DFT results

MnFeSi₂ (space group #4) by r²SCAN+DMFT at 600 K with a fixed double counting, paramagnetic, from the conductivity under 0.5 eV → DMFT plasma energy from the partial conductivity sum rule with a cutoff of 0.5 eV 2.71 eV
LiNbO3-type ZnTiO3 (space group R3c) by r²SCAN, of the electrons alone, at long wavelengths → optical refractive index 2.349, birefringence 0.145
Ti₄Mo₃ (space group #148) by r2SCAN meta-GGA → elastic shear modulus 46 GPa, E-modulus 125 GPa
Tc₂IrN (space group #187) by r2SCAN meta-GGA → crystallographic density D_x 14.04 g/cm3, decomposition energy (negative if stable) 88 meV atom⁻¹, cohesive energy 6.26 eV atom⁻¹, N(E_F) 0.71 per eV per atom